At the HSE06 on r²SCAN geometries level, an O atom (bonded to 2 In and 2 Zn; 3.67 Å from the defect) at interstitial H (charge -1; as H on metal; nearest metals Zn at 1.7 Å, In at 1.8 Å, Zn at 2.8 Å, In at 2.8 Å and Ga at 2.9 Å) in amorphous InGaZnO4 (remark: such values missed their lab check; a learned potential made the glass; usually not the lowest form at this charge) shows a ¹⁷O quadrupole coupling C_Q (eQV_zz/h) of -3.30 MHz.